DFT results

We ran SCAN on ZnNiGaAl (P4mm) and found that its formation enthalpy is -0.22 eV atom⁻¹. When Na2RuBr6 (Fm-3m) is calculated with PBEsol+DMFT, the computed E_gap is 0.00 eV. We ran r2SCAN+D3(BJ) on Sr2AuSb (Amm2) (remark: doubtful: it includes the strain energy of another functional's geometry) and found that its structural energy difference relative to the Fm-3m form is 50.31 meV per atom. We ran DFT-HSE06 on CdSnZn2Te4 (C2/m) (biaxial ε_∥ = +1%, (010) plane) and found that its atomic volume is 26.8 Å³/atom. When Cs2SrF4 (I4/mmm) (biaxial ε_∥ = +0.5%, (001) plane) is calculated with PET-OMAD-S+D3(BJ) (machine-learned potential) (remark: without LO-TO splitting), the maximum zone-center phonon frequency (no LO-TO splitting) is 376 cm^-1. When ZrC2 (P6/mmm) is calculated with DFT-HSE06, the electronic density of states near the Fermi level (within about 0.2 eV) is 0.249 states/eV per atom and the avg. Fermi velocity v_F is 9.746 10⁵ m/s. We ran DFT (LDA) on Mo8Al3B (P422) and found that its electronic density of states near the Fermi level (within about 0.4 eV) is 0.694 states/eV per atom. When SrCN2 (C2/m) is calculated with DFT-PBEsol, the Debye temperature from elastic constants is 284.3 K, the C11 is 86.08 GPa, the C12 is 36.07 GPa, the C13 is 48.77 GPa, the C33 is 148.0 GPa and the C44 is 5.41 GPa.